## NaFeO2 (Pna21)
LAK results
spin moment of Fe: 3.65 μB
experiment: ordered moment = 4.2 μB (β, for Fe, 290 K)